DFT results

1. Rh(acac)(CO)2 adsorbed on Rh(111) precovered with 23.5 B per nm², 1.57 nm² cell, acac: acetylacetonate: rev-vdW-DF2 (remark: the surface itself rearranges; the layer has a lower arrangement that the search missed; the search may have missed a lower arrangement of the layer) maximum Rh-C bond length within the adsorbate 1.91 Å